First-principles data

transition-state theory on optB88-vdW//r2SCAN+rVV10 gives the reaction Ru(EtCp)(dmpd) → C14H19Ru* + H* (by C-H scission; Ru(EtCp)(dmpd) = (2,4-dimethylpentadienyl)(ethylcyclopentadienyl)ruthenium) at a full inhibitor layer of bis(dimethylamino)dimethylsilane (bound by SiMe2(NMe2)2 → SiC6H17N2* + ½ H2; 1.9 per nm²) on clean (0001) surface of ruthenium (in-plane cell area 1.57 nm², pressure of the gas 10 Pa) (remark: not checked against measurements; an unconfirmed saddle; assumes that the H is carried off; the inhibitors move aside, over an unknown barrier; with estimated vibrations) a log10 of the site-normalised net rate (s⁻¹) at 150 °C, parallel reactions not considered of -2.2, a log10 of the site-normalised net rate (s⁻¹) at 250 °C, parallel reactions not considered of -2.0 and a log10 of the site-normalised net rate (s⁻¹) at 350 °C, parallel reactions not considered of -1.8.
HSE06 on r2SCAN geometries gives a Zn atom (neighbours O at 1.91, 2.01, 2.02 and 2.12 Å; H at 1.79 Å; nearest metal In at 3.04 Å; 1.79 Å from the defect) at interstitial H (charge 0; as H on metal; nearest metals Zn at 1.8 Å, Zn at 1.8 Å, Zn at 3.4 Å, Zn at 3.4 Å and Ga at 3.5 Å) in InGaZnO₄ (amorphous, low density, 5.53 g/cm³) (remark: a learned potential made the glass; the isotropic part lacks core polarization; this form is never the stable one in HSE06) a ⁶⁷Zn isotropic hyperfine parameter A_iso of -46.5 MHz, a smallest-magnitude ⁶⁷Zn A-tensor principal component of -29.4 MHz, a principal ⁶⁷Zn hyperfine coupling constant of intermediate magnitude of -50.3 MHz and a principal value of A(⁶⁷Zn) with the largest magnitude of -60.0 MHz.
optB86b-vdW on r2SCAN geometries gives a germanium atom occupying a silicon lattice site (Ge_Si) in tantalum disilicide (P6₂22) (remark: not checked against measurements) a solution energy of Ge relative to bulk Ge and bulk Si of 0.43 eV.
r2SCAN on r2SCAN+rVV10 geometries predicts that an O atom (bonded to O, and to Si of the surface; one of 2 alike) of intact adsorbed O3 on Si0.5Ge0.5(100)-(2×1), with one H on each dimer atom (coverage 0.82 per nm²) (remark: one random arrangement of the alloy; at best metastable, as a reacted form is lower; a bond of the surface opens; less sure, as electrons probably drifted into a level that the hole pulls down) has a Bader charge of O with the core hole (hole charge included) of -0.48 e and an increase in the adsorbate's Bader electron population with the core hole (an overestimate of the charge transfer) of 0.41.
r²SCAN predicts that wurtzite Al₀.₆₇Sc₀.₃₃N carrying Ca on the cation sublattice at 2.08% site occupancy and O on the anion sublattice at 2.08% site occupancy (zero pressure, one Al₃₁Sc₁₆CaN₄₇O SQS) (remark: the same calculation in r2SCAN+rVV10 missed its lab check) has an in-plane optical dielectric constant (perpendicular to c) of 4.95 and an out-of-plane optical dielectric constant (parallel to c) of 5.17.
ωB97X-D3(BJ) gives gaseous MeCp⁺ (triplet, cation of: methylcyclopentadienyl radical) (remark: a ground state's spin is unsure) a shortest C–H bond distance of 1.092 Å, a largest carbon–hydrogen bond length of 1.108 Å, a shortest carbon–carbon bond length of 1.413 Å and a maximum C-C bond length of 1.479 Å.
ωB97M-V without VV10//ωB97X-D3(BJ) gives gaseous PO2Cl (name: chlorodioxophosphorus) a permanent electric dipole moment of 2.26 D.
B2GP-PLYP-D3(BJ)//ωB97X-D3(BJ) predicts that the gas-phase dissociation InCl2(SMe) → InCl2 + SMe (remark: not checked against measurements) has a bond dissociation energy at 0 K of 2.78 eV.
B3LYP-D4/C-PCM predicts that the second intermediate in the aqueous cleavage of the Ga-Sb bond of GaCl2(H2O)-SbH2 (a cluster model of GaSb) by HBr (3 further explicit waters, etchant at 1 mol/L, its parts already together, a path on which the metal first binds the new group; at this point: with the bond whole and a new group other than water on the metal) has a r(Ga–Sb_leaving) of 2.658 Å, a d(Ga–Br) of the new bond of 2.366 Å and an angle between the newly formed bond and the leaving-group bond of 110 deg.
r2SCAN+rVV10 gives (La_Hf, V_O) defect pair at the 180° domain wall parallel to (100) in the polar orthorhombic Pca2₁ phase of HfO₂ (DW with no tetragonal-mode reversal or polar-layer shift, charge state +1, complex at (0, 0, 0) and (0.25, -0.25, 0.25) of the nonpolar parent, 3-coordinate O site, 51 Å² of DW per complex) (remark: the defect changes its form as the wall passes) a minimum bond length at La in the domain where the defect is lowest in energy of 2.18 Å and a Bader charge on La in the energetically favored domain of 2.11 e.
GGA-PBEsol gives wurtzite GaN with 8.33% Nd on the cation sublattice (zero pressure, one Ga₄₄Nd₄N₄₈ SQS) (remark: the same calculation in HSE06 missed its lab check; 4f levels left out) a computed electronic band gap (counting any defect levels) of 1.64 eV.
ωB97M-V/SMD//B3LYP-D4 predicts that the first transition state in the aqueous cleavage of the Si-F bond of Si(OSiH3)(OH)2-F (a cluster model of fluorinated SiO2) by water (3 further explicit waters, in pure water, associative path; at this point: Si-O forms) has a WBI(Si–F_leaving) of 0.55, an IAO charge on the central Si atom of 1.95 e, a leaving F atom charge (IAO) of -0.62 e and a Si-O WBO (bond being formed) of 0.23.